Computed values

O vacancy with added NH near the interface of amorphous Al2O3 on ZnO(11-20), 0.5 Å into the amorphous Al2O3 from interface 1 by HSE06 (remark: one site in one model; shallow levels aren't counted; its depth differs with its charge) -> stable charge state q at E_F = E_V (ZnO) 2 e, q (E_F at ZnO CBM) 0.00 e